With r2SCAN with hybrid band edges, we obtain for Si0.5Sr0.5O1.09N0.27 on a gallium nitride substrate (remark: a learned potential made the glass) a valence-band offset ΔEv (barrier for holes from GaN into Si0.5Sr0.5O1.09N0.27) of 0.382 eV.
With r2SCAN with HSE06 band edges, we obtain for crystalline ScTaN2 on amorphous Al2O3 with 4.5 O/nm² between them (remark: a learned potential made the glass; doubtful) a p-type SBH of 3.423 eV.